Calculated properties

PBEsol gives HfTi3C2 (P-3m1) a density of states within about 0.4 eV of the Fermi level of 0.828 states/eV per atom, a shear modulus (Hill average) of 58.84 GPa, a Young's modulus (Hill average) of 154.5 GPa, an elastic constant C11 of 333.5 GPa, an elastic constant C12 of 54.62 GPa and an elastic constant C13 of 55.52 GPa.
r2SCAN+D3(BJ) gives a (001) slab of cubic sodium hydride (Fm3̄m, cubic) (slab thickness = 9.6 Å) a calculated band gap of 3.75 eV.
PBEsol predicts that a (010) slab of orthorhombic Ag₃Al₂Ga (Pmmn, orthorhombic) (slab thickness = 8.7 Å) has a surface energy of 1.08 J/m2.
rMS-RPBEl predicts that Co_Al in monoclinic Ag₂Al₂Se₃Te (C2, monoclinic) (12.5% Co doping) has a net spin moment of the cell of 2 μB and a largest spin moment on one atom of 2.143 μB.
HSE12s predicts that the (110) surface of MgIrRhAl (F-43m) (4.3 Å film) has a calculated band gap of 0.00 eV.
r2SCAN+D3(BJ)-ATM gives Zr_Sr in trigonal CaGeSr (P31m, trigonal) (1 in every 9 substituted) a net spin moment of the cell of 2 μB and a largest spin moment on one atom of 0.967 μB.
LDA predicts that PtBiS (P213) has a density of states within about 0.4 eV of the Fermi level of 0.442 states/eV per atom.
rVV10 predicts that monoclinic AuNiY (P2₁/c, monoclinic) has a calculated band gap of 0.00 eV.
PBEsol gives a (112̄0) slab of hexagonal Cu₂Hf (P6/mmm, hexagonal) (slab thickness = 12.7 Å) a work function of 4.37 eV.
vdW-DF2 gives Na_Zr (site 1 of 2) in monoclinic Hf₂N₅NbZr₂ (C2, monoclinic) (1 in every 6 substituted) (remark: doubtful: it includes the strain energy of another functional's geometry) a substitution energy of 0.53 eV.
r2SCAN predicts that monoclinic B₂Sc₂Ta (C2/c, monoclinic) has a density of 5.949 g/cm³, a mean distance to the nearest neighbour of 2.296 Å, a lattice constant a of 5.800 Å, a lattice constant b of 10.13 Å, a lattice constant c of 5.841 Å and a β of the conventional cell of 108.0 °.
PBEsol predicts that a (110) slab of tetragonal GaInLa₂ (P4/mmm, tetragonal) (slab thickness = 8.0 Å) has a surface energy of 0.94 J/m2.
r2SCAN predicts that Cd_Cu in cubic copper(I) tetracyanoborate (P4̄3m, cubic) (1 in every 4 substituted) has a calculated widest gap near the Fermi level of 3.009 eV and a calculated gap between filled and empty levels of 0.000 eV.
DSH gives Sb substituting for P (next to 3 Al and 1 In) in InAl3P2As2 (Cm) (1 in 8) a calculated widest gap near the Fermi level of 2.240 eV and a calculated gap between filled and empty levels of 2.240 eV.
PBEsol predicts that monoclinic Cs₂Pb₂STe₂ (C2/m, monoclinic) has a lowest optical phonon at the zone centre (negative if imaginary) of 23.41 cm⁻¹.
PBEsol predicts that a (001) slab of tetragonal Cu₂Li₂S₄Ti (I4̄2m, tetragonal) (slab thickness = 11.2 Å) has an electron affinity of 2.09 eV.